Relaxed structures from a DFT study of interstitial Cu at the Zn core of the 30° Shockley partial in ZnSe (F-43m)

They can include metastable forms and reference structures, such as a clean host or a free molecule. Learned potentials proposed many of the starting structures, and made any amorphous part.

The defect in the dipole's cell (CuSe288Zn288, charge +1), relaxed in r2SCAN:
577
Lattice="21.4935 -19.6491 0.9503 20.2659 19.6491 -1.1305 0 0 16.0278" pbc="T T T"
Se 11.007 9.371 -0.537
Zn 27.216 10.282 -0.521
Se 27.235 12.698 -0.482
Se 15.687 6.109 -0.379
Se 22.654 6.129 -0.353
Zn 24.929 6.987 -0.424
Se 17.985 9.382 -0.379
Se 24.93 9.418 -0.43
Zn 13.329 10.172 -0.439
Zn 20.294 10.211 -0.378
Se 13.356 12.65 -0.436
Se 20.312 12.662 -0.355
Zn 15.685 13.452 -0.364
Zn 22.625 13.504 -0.387
Zn 22.714 3.683 -0.271
Zn 17.994 6.924 -0.347
Se 22.664 15.948 -0.318
Zn 18.076 16.753 -0.271
Se 25.243 -0.433 -0.068
Zn 20.607 0.404 -0.084
Zn 27.485 0.442 -0.093
Zn 13.693 0.39 -0.033
Se 16.164 -3.691 0.146
Se 23.118 -3.687 0.095
Zn 18.451 -2.865 0.084
Zn 25.425 -2.894 0.123
Se 27.865 -6.955 0.25
Se 30.203 -3.636 0.233
Se 13.92 -6.963 0.327
Zn 30.187 -6.146 0.325
Zn 11.545 -2.86 0.288
Zn 9.291 -6.139 0.542
Se 9.273 -3.73 0.615
Zn 32.555 -2.935 0.571
Se 37.232 -3.729 0.659
Zn 4.722 -2.846 0.748
Se 39.689 -0.433 0.805
Se 4.804 -0.401 0.855
Se 32.771 -0.426 0.852
Zn 37.415 0.402 0.854
Zn 2.54 0.428 0.952
Zn 9.392 0.28 1.051
Se 37.586 2.855 1.057
Zn 5.125 3.673 1.192
Zn 33.106 3.745 1.193
Se 33.129 6.191 1.268
Zn 30.741 0.643 1.401
Se 9.817 2.76 1.365
Se 30.752 3.028 1.445
Cu 30.743 6.249 1.426
Zn 7.52 6.89 1.399
Se 12.164 6.041 1.535
Zn 28.292 7.07 1.473
Se 28.401 9.467 1.47
Zn 26.077 13.524 1.534
Zn 12.171 3.532 1.589
Se 26.089 6.137 1.586
Zn 14.476 6.878 1.611
Se 14.492 9.356 1.572
Se 21.461 9.394 1.625
Zn 16.809 10.177 1.622
Zn 23.758 10.238 1.581
Se 16.838 12.643 1.639
Se 23.771 12.674 1.608
Se 16.953 2.847 1.724
Se 23.89 2.849 1.744
Zn 19.245 3.666 1.745
Zn 26.149 3.695 1.662
Se 19.181 6.119 1.663
Zn 21.476 6.948 1.65
Zn 19.159 13.473 1.654
Se 19.21 15.93 1.724
Zn 21.538 16.776 1.699
Se 21.784 -0.424 1.936
Se 28.705 -0.416 1.938
Zn 17.145 0.398 1.916
Zn 24.059 0.403 1.918
Se 14.879 -0.427 1.972
Se 24.252 -16.768 2.105
Zn 19.651 -15.949 2.132
Se 19.631 -3.682 2.097
Se 26.639 -3.681 2.148
Zn 14.974 -2.867 2.138
Zn 21.929 -2.875 2.086
Se 19.705 -13.497 2.206
Se 26.661 -13.506 2.224
Zn 22.036 -12.674 2.188
Se 22.044 -10.217 2.21
Zn 17.439 -9.371 2.247
Zn 24.369 -9.413 2.227
Se 17.389 -6.939 2.228
Se 24.356 -6.948 2.192
Zn 26.677 -6.16 2.238
Zn 19.698 -6.128 2.179
Zn 28.962 -2.914 2.195
Zn 15.267 -12.571 2.284
Se 29.019 -10.267 2.317
Se 15.108 -10.177 2.327
Se 31.353 -6.962 2.349
Zn 12.752 -6.129 2.333
Se 12.704 -3.716 2.285
Zn 31.339 -9.456 2.401
Zn 10.46 -9.383 2.477
Se 10.447 -6.97 2.528
Zn 33.689 -6.195 2.512
Se 33.734 -3.708 2.577
Zn 8.132 -2.82 2.627
Se 5.826 -3.704 2.735
Zn 36.09 -2.917 2.665
Se 36.236 -0.445 2.844
Zn 40.859 0.413 2.818
Se 1.377 -0.415 2.946
Zn 6.015 0.37 2.865
Zn 33.994 0.439 2.88
Se 8.224 -0.464 2.979
Zn 36.489 3.701 3.07
Se 6.263 2.84 3.196
Se 34.157 2.873 3.186
Zn 8.664 3.501 3.382
Se 8.672 6.029 3.406
Zn 31.988 7.094 3.433
Zn 29.546 3.783 3.491
Se 29.567 6.22 3.507
Zn 10.987 6.868 3.516
Se 11.003 9.361 3.467
Zn 27.215 10.283 3.486
Se 27.235 12.699 3.522
Se 13.432 2.797 3.632
Se 15.685 6.102 3.625
Zn 24.927 6.987 3.601
Se 17.985 9.379 3.628
Se 24.93 9.417 3.577
Zn 13.325 10.168 3.565
Zn 20.293 10.209 3.631
Se 13.354 12.647 3.57
Zn 15.684 13.451 3.642
Zn 22.625 13.503 3.622
Se 27.325 2.876 3.673
Zn 15.723 3.636 3.701
Zn 22.715 3.682 3.741
Se 22.652 6.128 3.658
Zn 17.992 6.92 3.659
Se 20.312 12.661 3.652
Se 22.665 15.947 3.692
Zn 18.075 16.753 3.735
Se 20.435 2.851 3.763
Se 11.442 -0.51 3.857
Se 18.325 -0.418 3.938
Se 25.245 -0.432 3.94
Zn 20.603 0.403 3.924
Zn 27.487 0.445 3.922
Zn 13.65 0.326 3.979
Se 20.771 -16.781 4.127
Zn 23.111 -15.951 4.112
Se 23.12 -3.687 4.103
Zn 18.447 -2.863 4.091
Zn 25.427 -2.894 4.132
Se 23.174 -13.492 4.188
Zn 18.587 -12.664 4.221
Zn 25.511 -12.688 4.221
Se 18.571 -10.219 4.245
Se 25.529 -10.219 4.236
Zn 20.892 -9.401 4.215
Se 20.864 -6.949 4.186
Zn 16.221 -6.115 4.234
Zn 23.178 -6.147 4.188
Se 16.157 -3.682 4.151
Se 30.204 -3.635 4.241
Se 16.254 -13.5 4.287
Zn 27.861 -9.432 4.302
Se 13.919 -6.948 4.334
Se 27.864 -6.948 4.256
Zn 30.187 -6.144 4.333
Zn 11.563 -2.84 4.327
Zn 13.965 -9.364 4.356
Se 11.635 -10.168 4.479
Zn 9.286 -6.124 4.552
Se 9.272 -3.721 4.611
Zn 32.556 -2.934 4.58
Se 37.231 -3.729 4.665
Zn 4.722 -2.848 4.759
Se 39.689 -0.432 4.81
Se 4.804 -0.402 4.877
Se 32.771 -0.43 4.862
Zn 37.415 0.406 4.862
Zn 2.54 0.426 4.963
Se 37.584 2.858 5.064
Zn 5.113 3.678 5.184
Zn 33.088 3.761 5.211
Se 33.102 6.184 5.328
Zn 30.744 0.646 5.414
Se 9.897 2.766 5.438
Zn 7.514 6.904 5.374
Se 30.758 3.018 5.465
Se 12.183 6.085 5.54
Se 28.405 9.493 5.479
Zn 26.085 13.528 5.541
Zn 12.204 3.603 5.587
Se 26.109 6.151 5.595
Zn 14.497 6.897 5.616
Zn 28.327 7.108 5.59
Se 14.498 9.37 5.578
Se 21.463 9.397 5.632
Zn 16.815 10.184 5.628
Zn 23.763 10.241 5.592
Se 16.84 12.648 5.645
Se 23.777 12.679 5.615
Se 16.948 2.849 5.728
Zn 26.153 3.71 5.677
Se 19.179 6.12 5.671
Zn 21.474 6.949 5.661
Zn 19.16 13.475 5.661
Se 19.208 15.931 5.73
Zn 21.535 16.778 5.706
Zn 10.272 0.281 5.765
Se 23.895 2.853 5.752
Zn 19.241 3.667 5.751
Se 21.786 -0.423 5.942
Se 28.707 -0.418 5.947
Zn 17.146 0.402 5.929
Zn 24.061 0.407 5.926
Se 14.882 -0.428 5.99
Se 24.246 -16.768 6.112
Zn 19.65 -15.95 6.139
Se 19.63 -3.683 6.102
Zn 21.928 -2.874 6.092
Se 19.708 -13.498 6.216
Se 26.657 -13.503 6.224
Zn 22.038 -12.674 6.196
Se 22.045 -10.217 6.218
Zn 24.37 -9.414 6.236
Se 17.388 -6.946 6.233
Se 24.356 -6.949 6.2
Zn 26.677 -6.162 6.248
Zn 19.695 -6.13 6.186
Se 26.639 -3.683 6.157
Zn 14.985 -2.863 6.158
Zn 28.96 -2.914 6.202
Zn 15.158 -12.63 6.31
Se 29.018 -10.259 6.315
Se 15.112 -10.207 6.338
Zn 17.43 -9.383 6.256
Se 12.717 -3.724 6.305
Zn 31.341 -9.458 6.406
Se 31.354 -6.963 6.355
Zn 12.758 -6.136 6.354
Zn 10.466 -9.362 6.511
Se 10.447 -6.953 6.536
Zn 33.69 -6.195 6.519
Se 33.735 -3.709 6.585
Zn 8.164 -2.851 6.647
Se 5.842 -3.694 6.742
Zn 36.09 -2.916 6.672
Zn 40.855 0.415 6.825
Se 8.213 -0.435 6.905
Se 36.237 -0.445 6.851
Zn 5.981 0.445 6.873
Zn 33.996 0.446 6.888
Se 1.371 -0.415 6.953
Zn 36.486 3.709 7.081
Se 6.275 2.884 7.192
Se 34.157 2.876 7.194
Zn 31.914 7.039 7.324
Zn 8.673 3.62 7.369
Se 8.666 6.1 7.4
Zn 29.547 3.814 7.48
Se 29.597 6.228 7.461
Zn 11 6.879 7.53
Se 11.007 9.371 7.477
Zn 27.223 10.286 7.508
Se 27.234 12.703 7.534
Se 13.443 2.829 7.638
Se 15.687 6.11 7.635
Zn 24.934 6.982 7.611
Se 17.986 9.383 7.635
Se 24.935 9.416 7.585
Zn 13.329 10.172 7.575
Zn 20.295 10.211 7.638
Se 13.356 12.65 7.577
Zn 15.685 13.453 7.649
Zn 22.626 13.504 7.628
Se 27.332 2.883 7.68
Zn 15.744 3.648 7.715
Zn 22.714 3.684 7.747
Se 22.655 6.13 7.665
Zn 17.994 6.925 7.668
Se 20.312 12.662 7.659
Se 22.665 15.948 7.696
Zn 18.076 16.753 7.743
Se 20.435 2.852 7.768
Se 11.451 -0.461 7.936
Se 18.331 -0.42 7.945
Se 25.247 -0.429 7.947
Zn 20.607 0.405 7.931
Zn 27.488 0.453 7.927
Zn 13.693 0.391 7.982
Se 20.77 -16.78 8.135
Zn 23.111 -15.95 8.121
Se 23.12 -3.685 8.109
Zn 18.451 -2.866 8.099
Zn 25.426 -2.89 8.138
Se 23.177 -13.491 8.196
Zn 18.583 -12.663 8.229
Zn 25.516 -12.692 8.23
Se 25.531 -10.222 8.244
Zn 20.891 -9.399 8.222
Se 20.864 -6.948 8.193
Zn 16.221 -6.126 8.241
Zn 23.177 -6.144 8.195
Se 16.165 -3.692 8.161
Se 30.203 -3.637 8.247
Se 16.26 -13.497 8.295
Se 18.573 -10.218 8.253
Zn 27.865 -9.442 8.313
Se 13.922 -6.965 8.344
Se 27.865 -6.955 8.264
Zn 30.187 -6.146 8.339
Zn 11.546 -2.857 8.304
Zn 13.953 -9.386 8.355
Se 11.631 -10.196 8.482
Zn 9.288 -6.132 8.562
Se 9.272 -3.723 8.63
Zn 32.555 -2.932 8.585
Se 37.232 -3.728 8.672
Zn 4.722 -2.845 8.761
Se 39.69 -0.433 8.818
Se 4.805 -0.4 8.868
Se 32.765 -0.427 8.865
Zn 37.416 0.405 8.869
Zn 2.541 0.428 8.966
Zn 9.391 0.281 9.064
Se 37.586 2.856 9.071
Zn 5.125 3.674 9.206
Zn 33.085 3.786 9.214
Se 33.074 6.203 9.288
Zn 30.742 0.662 9.415
Se 9.816 2.761 9.379
Zn 7.521 6.89 9.412
Se 30.755 3.031 9.463
Se 12.164 6.041 9.549
Zn 28.4 7.038 9.471
Se 28.407 9.457 9.484
Zn 26.076 13.527 9.549
Zn 12.171 3.532 9.603
Se 26.128 6.159 9.6
Zn 14.475 6.879 9.625
Se 14.492 9.357 9.585
Se 21.463 9.395 9.639
Zn 16.809 10.178 9.636
Zn 23.763 10.236 9.596
Se 23.771 12.673 9.622
Se 16.953 2.848 9.738
Zn 26.149 3.723 9.675
Se 19.181 6.12 9.677
Zn 21.476 6.948 9.666
Se 16.838 12.643 9.652
Zn 19.159 13.473 9.668
Se 19.21 15.93 9.737
Zn 21.538 16.776 9.713
Se 23.895 2.854 9.758
Zn 19.245 3.667 9.759
Se 21.786 -0.422 9.95
Zn 17.145 0.399 9.93
Zn 24.061 0.408 9.932
Se 14.88 -0.427 9.986
Se 28.71 -0.415 9.952
Se 24.252 -16.768 10.119
Zn 19.649 -15.949 10.146
Se 19.631 -3.684 10.111
Zn 21.929 -2.874 10.1
Se 19.71 -13.498 10.222
Se 26.661 -13.506 10.237
Zn 22.038 -12.673 10.202
Se 22.046 -10.217 10.224
Zn 24.37 -9.412 10.241
Se 17.388 -6.948 10.242
Se 24.356 -6.947 10.206
Zn 19.694 -6.131 10.194
Se 26.64 -3.68 10.162
Zn 14.975 -2.866 10.152
Zn 28.962 -2.91 10.208
Zn 15.136 -12.64 10.305
Se 29.019 -10.267 10.331
Se 15.111 -10.212 10.342
Zn 17.425 -9.386 10.262
Zn 26.677 -6.159 10.251
Zn 12.752 -6.128 10.348
Se 12.705 -3.715 10.3
Zn 31.339 -9.456 10.415
Se 31.354 -6.962 10.362
Zn 10.456 -9.373 10.498
Se 10.447 -6.96 10.544
Zn 33.689 -6.195 10.526
Se 33.735 -3.709 10.59
Zn 8.132 -2.817 10.643
Se 5.826 -3.7 10.749
Zn 36.09 -2.916 10.678
Zn 40.86 0.413 10.831
Se 36.235 -0.445 10.857
Zn 6.014 0.371 10.879
Zn 33.994 0.445 10.886
Se 8.224 -0.46 10.994
Se 1.378 -0.415 10.96
Zn 36.486 3.708 11.084
Se 6.262 2.841 11.209
Se 34.157 2.875 11.19
Zn 31.915 7.037 11.293
Zn 8.664 3.501 11.396
Se 8.671 6.03 11.42
Zn 29.546 3.814 11.477
Se 29.596 6.228 11.453
Zn 10.987 6.868 11.53
Se 11.003 9.361 11.481
Zn 27.225 10.285 11.488
Se 27.235 12.701 11.535
Se 13.432 2.798 11.646
Se 15.684 6.102 11.638
Zn 24.936 6.981 11.6
Se 17.985 9.38 11.641
Se 24.936 9.416 11.591
Zn 13.325 10.168 11.579
Zn 20.294 10.209 11.644
Se 13.354 12.647 11.583
Zn 22.626 13.503 11.635
Se 27.331 2.883 11.68
Zn 15.723 3.636 11.715
Se 22.657 6.13 11.67
Zn 17.991 6.921 11.672
Se 20.312 12.661 11.666
Zn 15.684 13.451 11.655
Se 22.665 15.947 11.706
Zn 18.075 16.753 11.748
Se 20.436 2.851 11.776
Zn 22.715 3.684 11.751
Se 11.442 -0.509 11.871
Zn 20.603 0.404 11.937
Zn 27.488 0.453 11.928
Se 18.325 -0.419 11.952
Se 25.247 -0.43 11.953
Zn 13.65 0.326 11.993
Se 20.771 -16.781 12.141
Zn 23.111 -15.951 12.125
Se 23.121 -3.686 12.117
Zn 18.445 -2.865 12.104
Zn 25.427 -2.892 12.145
Se 23.176 -13.492 12.202
Zn 18.58 -12.664 12.23
Zn 25.512 -12.688 12.235
Se 25.53 -10.219 12.25
Zn 20.891 -9.4 12.228
Se 20.864 -6.949 12.2
Zn 16.217 -6.121 12.245
Zn 23.177 -6.146 12.202
Se 16.156 -3.686 12.164
Se 16.257 -13.498 12.291
Se 18.572 -10.219 12.259
Zn 13.951 -9.381 12.347
Zn 27.862 -9.432 12.316
Se 13.918 -6.959 12.345
Se 27.864 -6.948 12.269
Zn 30.187 -6.144 12.346
Se 30.204 -3.635 12.254
Zn 11.563 -2.839 12.341
Se 11.632 -10.198 12.479
Zn 9.286 -6.121 12.566
Se 9.272 -3.718 12.627
Zn 32.557 -2.936 12.592
Se 37.231 -3.73 12.678
Zn 4.722 -2.847 12.774
Se 39.689 -0.433 12.823
Se 4.804 -0.401 12.891
Se 32.772 -0.432 12.87
Zn 37.415 0.405 12.873
Zn 2.54 0.426 12.977
Se 37.585 2.857 13.077
Zn 5.113 3.678 13.199
Zn 33.088 3.765 13.21
Se 33.087 6.186 13.259
Zn 30.742 0.641 13.415
Zn 7.514 6.904 13.389
Zn 28.332 7.105 13.355
Se 9.897 2.766 13.452
Se 30.757 3.013 13.457
Se 28.407 9.491 13.489
Zn 12.204 3.602 13.601
Se 12.183 6.085 13.555
Se 26.119 6.154 13.605
Zn 14.496 6.897 13.63
Se 14.498 9.37 13.592
Se 21.464 9.397 13.645
Zn 16.815 10.184 13.642
Zn 23.763 10.241 13.597
Se 23.777 12.678 13.629
Zn 26.085 13.527 13.553
Se 16.948 2.848 13.742
Zn 26.152 3.712 13.674
Se 19.179 6.12 13.683
Zn 21.474 6.95 13.669
Se 16.839 12.648 13.659
Zn 19.16 13.475 13.674
Se 19.208 15.931 13.744
Zn 21.534 16.778 13.72
Zn 10.271 0.28 13.778
Se 23.895 2.854 13.764
Zn 19.241 3.667 13.764
Zn 17.146 0.401 13.942
Zn 24.06 0.407 13.937
Se 14.882 -0.429 14.003
Se 21.786 -0.423 13.955
Se 28.706 -0.42 13.957
Se 24.246 -16.768 14.127
Se 19.629 -3.684 14.116
Zn 21.928 -2.875 14.105
Zn 19.65 -15.95 14.152
Se 19.709 -13.498 14.225
Se 26.657 -13.503 14.239
Zn 22.038 -12.674 14.209
Se 22.045 -10.218 14.232
Zn 24.37 -9.414 14.249
Se 17.386 -6.947 14.245
Se 24.356 -6.949 14.214
Zn 19.693 -6.131 14.199
Se 26.639 -3.683 14.17
Zn 14.984 -2.865 14.17
Zn 28.96 -2.914 14.214
Zn 15.146 -12.633 14.297
Se 29.018 -10.259 14.329
Se 15.108 -10.21 14.341
Zn 17.427 -9.384 14.265
Zn 26.677 -6.162 14.261
Se 12.717 -3.727 14.317
Zn 31.341 -9.458 14.42
Se 31.354 -6.963 14.369
Zn 12.757 -6.139 14.358
Zn 10.471 -9.374 14.489
Se 10.449 -6.963 14.546
Zn 33.69 -6.196 14.533
Se 33.735 -3.71 14.598
Zn 8.163 -2.852 14.662
Zn 36.091 -2.918 14.685
Se 5.842 -3.694 14.757
Zn 40.854 0.414 14.838
Se 8.213 -0.436 14.921
Se 36.238 -0.446 14.864
Zn 5.982 0.444 14.887
Zn 33.995 0.438 14.892
Se 1.37 -0.415 14.967
Zn 36.49 3.701 15.093
Se 6.275 2.884 15.207
Se 34.159 2.871 15.193
Zn 31.964 7.045 15.226
Zn 8.673 3.619 15.383
Se 8.666 6.1 15.414
Se 29.55 6.209 15.394
Zn 29.541 3.772 15.46
Zn 11 6.879 15.545
Se 13.443 2.828 15.652
Se 27.323 2.873 15.688
Zn 15.744 3.647 15.729
Se 20.435 2.851 15.781
Se 11.451 -0.464 15.95
Se 18.331 -0.42 15.958
Se 20.77 -16.78 16.149
Zn 23.111 -15.95 16.136
Se 23.177 -13.492 16.211
Zn 18.588 -12.663 16.234
Zn 25.516 -12.692 16.244
Zn 20.891 -9.4 16.234
Se 20.863 -6.948 16.206
Zn 23.176 -6.146 16.208
Se 16.256 -13.498 16.29
Se 18.57 -10.217 16.265
Se 25.531 -10.223 16.258
Zn 13.953 -9.381 16.345
Zn 27.865 -9.443 16.327
Zn 16.221 -6.125 16.251
Se 11.63 -10.202 16.485
